1. bare, unpassivated (001) surface of the C54 polymorph of TiSi2, surface Ti atom (bonded to 8 Si, and to I of the adsorbate; level with the adsorbate-free surface's top heavy atom; one of 4 alike) beside reacted SiI4 (split into Si (on Si and Ti) and 4 × I (on Ti)), adsorbed at a surface density of 0.64 × 10¹⁴ per cm²: PBEsol ΔSCF on r²SCAN+rVV10 geometries (remark: its lab check passed, but had no case like this; the thin slab distorts; the surface is metastable, as it has a lower form; its calibration, in a metal, may not carry over; other products may be lower) core-level Ti 2p3/2 binding energy (from the Fermi level, calibrated to one measured line) 453.99 eV
2. fluorine-terminated anatase TiO2(101) with 5.2 terminal and 5.2 bridging F atoms per square nanometre, surface Ti atom (bonded to 4 O and F, and to I of the adsorbate; 1.7 Å below the adsorbate-free surface's top heavy atom) beside reacted SiH2I2 (split into FH2ISi (with F from the slab, with no bond to the surface) and I (on Ti)), adsorbed at a surface density of 0.86 × 10¹⁴ per cm²: PBEsol ΔSCF on r²SCAN+rVV10 geometries (remark: its lab check passed, but had no case like this; its calibration, in a metal, may not carry over; other products may be lower; less sure, as electrons probably drifted into a level that the hole pulls down; less sure for a transition metal in a compound) core-level Ti 2p3/2 binding energy (from the vacuum level of the adsorbate-free surface, calibrated to one measured line) 464.37 eV